Computed values

When K3Ca2SbO6 (Fddd) (strained +3.38% in shear between [001] and [010]) is calculated with GGA-PBEsol, the electron band mass is 0.44 m₀.